Formula	Symmetry	Case	Theory	Result
Pb4CGe3	P-4m2, tetragonal	-	r²SCAN	lattice constant a 4.292 Å; lattice constant c 12.31 Å; density 7.752 g/cm³; mean distance to the nearest neighbour 2.607 Å; shortest distance from C to its first shell of neighbours 2.449 Å; longest distance from C to its first shell of neighbours 2.449 Å
Ba2Au3Pb	Pmm2, orthorhombic	constrained to the Ba2Au3Ge lattice	r²SCAN	lowest optical phonon at the zone centre (negative if imaginary) 25.82 cm⁻¹
La2Rh	P-3m1	-	vdW-DF	resistivity times mean free path, ρλ (in the basal plane) 15.65 10⁻¹⁶ Ω m²; resistivity times mean free path, ρλ (along c) 15.12 10⁻¹⁶ Ω m²
Ga2Al2N3As	P3m1	-	MN15-L	density of states within about 0.2 eV of the Fermi level 0.131 states/eV per atom